Simulation summary

| compound | symmetry | functional | result |
|---|---|---|---|
| monoclinic C₃H₉Br₂N | P2₁/c | r²SCAN+rVV10 | theoretical minimum direct energy gap 4.80 eV |
| tetragonal MgFe(SeO₄)₂ | I4̄m2 | r²SCAN+U | shortest Se–O bond length 1.65 angstrom; shortest Mg–O bond length 2.19 angstrom; shortest Fe–O bond length 2.20 angstrom |
| orthorhombic Mo₂FeB₂ | Immm | r2SCAN | K0 285 GPa |
| LaIr | Pnma | r2SCAN | La 5d partial density of states at the Fermi level per eV per La atom 0.16; La 4f partial density of states at the Fermi level per eV per La atom 0.027; Ir 5d partial density of states at the Fermi level per eV per Ir atom 0.25 |
| cubic RuPdZnAl | F4̄3m | r2SCAN | Al 3p electron count per atom (filled states) 2.3; occupied Al 3p band center relative to the Fermi level -3.82 eV |
| monoclinic WMo₂ | C2/m | r2SCAN | atomic volume 15.7 A^3/atom |
| trigonal ordered AgIn₀.₅Al₀.₅O₂ | P3̄m1 | r2SCAN | electron density-of-states effective mass 0.40 m0; Nc at room temperature 6.3e+18 cm⁻³; energy offset of the second conduction band from the first 1.86 eV; mh* 2.0 m0; hole DOS effective mass 14 m0; effective density of states in the valence band at room temperature 1.2e+21 cm⁻³ |
| triclinic Cu₃(PO₄)₂ | P1̄ | r2SCAN | stiffness coefficient c11 172 GPa; stiffness coefficient c12 53.7 GPa; stiffness coefficient c13 63.5 GPa; stiffness coefficient c22 114 GPa; stiffness coefficient c23 53.9 GPa; stiffness coefficient c33 204 GPa |
| tetragonal CsRbFeF₆ | I4̄m2 | r²SCAN+U | atomic volume 18.7 A^3/atom |
| orthorhombic Bi₂SeS₂ | Immm | HSE06 | theoretical energy band gap 1.25 eV |
| hexagonal TmCuPb | P6₃mc | r2SCAN | K0 80 GPa |
| hexagonal SrRh | P6₃/mmc | r2SCAN | K0 59 GPa |
| CaY2Ni | P4/mmm | r2SCAN | shear modulus G 20.1 GPa; modulus of elasticity 52.2 GPa; Poisson coefficient 0.30; mass density 4.09 g/cc; bulk modulus 42.7 GPa; universal anisotropy index A^U 0.90 |
| monoclinic Sr₂Ti₆O₁₁N₂ | Cm | r²SCAN shifted to the HSE06 gap | RI (long-wavelength limit) 2.31; optical permittivity ε_opt 5.34; n(589 nm) 2.43; long-wavelength birefringence 0.179; double refraction for 589 nm light 0.251; constringence 14 |
| tetragonal Sc₄TiAl₃ | P4/mmm | r2SCAN | shortest Sc–Al bond length 2.94 angstrom; shortest Sc–Ti bond length 2.97 angstrom |
| rhombohedral Zr₃VF₁₅ | R3̄c | r²SCAN+U | shortest V–F bond length 1.96 angstrom; shortest Zr–F bond length 2.07 angstrom |
| K2NaAlO3 | Cmme | HSE06 | theoretical energy band gap 4.76 eV |
| Sc3Fe | Pnma | r2SCAN | plasma frequency 1.17 eV; Fermi-surface rms average of vF 1.45 ×10⁵ m/s; ρλ 55.3 ×10⁻¹⁶ Ω m²; minimum plasma energy ħω_p 1.01 eV; max. plasma freq. 1.36 eV; resistivity scaling figure of merit ρλ for the best axis 40.2 ×10⁻¹⁶ Ω m² |
| monoclinic ordered Hf₀.₅Zr₀.₅IrSb | Pm | r2SCAN | shear modulus G 77.5 GPa; modulus of elasticity 201 GPa; Poisson coefficient 0.30; mass density 11.8 g/cc; bulk modulus 166 GPa; universal anisotropy index A^U 0.02 |
| tetragonal MoNiRu₂ | P4/mmm | r2SCAN | interband imaginary permittivity ε″ at 0.5 eV 52; interband imaginary permittivity ε″ at 0.75 eV 92; interband imaginary permittivity ε″ at 1 eV 92; interband imaginary permittivity ε″ at 1.25 eV 72; interband imaginary permittivity ε″ at 1.5 eV 65; interband imaginary permittivity ε″ at 2 eV 53 |
| tetragonal Hf₂Nb₂Pd | I4/mmm | r2SCAN | ⟨q_Bader⟩(Hf) 1.05 e; ⟨q_Bader⟩(Nb) -0.28 e; ⟨q_Bader⟩(Pd) -1.55 e |
| cubic NbMnSb | F4̄3m | r2SCAN | K0 110 GPa |
| half-Heusler HfNiSn | F4̄3m | r2SCAN | ΔHf -0.68 eV atom⁻¹ |
| tetragonal CuAu₉In₂ | P4/mmm | r2SCAN | average QTAIM atomic volume of Cu 11.7 Å^3; average QTAIM atomic volume of Au 18.8 Å^3; average QTAIM atomic volume of In 15.3 Å^3 |
| tetragonal SrPt₂O₄ | I4₁/a | r2SCAN | DOS at the Fermi level (SOC included) 0.45 per eV per atom |
| Li2UI6 | P-31c | r²SCAN+rVV10 shifted to the HSE06 gap | RI (long-wavelength limit) 2.04; optical permittivity ε_opt 4.17; n(589 nm) 2.12; long-wavelength birefringence 0.035; double refraction for 589 nm light 0.048; direct-transition absorption onset at α = 1 × 10⁴ cm⁻¹ 2.62 eV |
| Ca7V3N9 | P21/m | r2SCAN | theoretical minimum direct energy gap 0.43 eV |
| tetragonal Sc₅GaGe₂ | I4/mcm | r2SCAN | 450 nm reflectance 44 %; 550 nm reflectance 41 %; 633 nm reflectance 48 %; 650 nm reflectance 50 % |
| tetragonal ordered TiRhCuIn₀.₅Al₀.₅ | P4̄m2 | r2SCAN | Al quadrupolar coupling constant CQ (absolute value) 1.53 MHz; frequency of the uppermost Al NQR line 0.458 MHz |
| monoclinic InNpCl₅ | C2/c | r²SCAN+U | In 5s electron count per atom (filled states) 1.9; occupied In 5s band centre relative to the VBM -1.71 eV; In 5p electron count per atom (filled states) 0.6; Np 6d electron count per atom (filled states) 2.1; Np 5f electron count per atom (filled states) 3.8; occupied Np 5f band centre relative to the VBM -1.60 eV |
| orthorhombic Cu₃AsTe₄ | Pmn2₁ | HSE06 | theoretical band gap with SOC 0.00 eV |
| monoclinic In₂TiF₈ | C2/m | r²SCAN + SOC | magnitude of the valence-band spin splitting 0.00 meV; spin-splitting parameter α of the valence band 0.00 eV Å; SOC-induced conduction-band spin splitting 0.00 meV; spin-splitting parameter α of the conduction band 0.00 eV Å |